Simulation summary

Q: What does r2SCAN meta-GGA give for PtMg2 (space group Fm-3m)?
A: The net magnetization is 0.00 μB/atom.

Q: What does r2SCAN meta-GGA give for MoP2 (space group C2/m)?
A: The net magnetization is 0.00 μB/atom.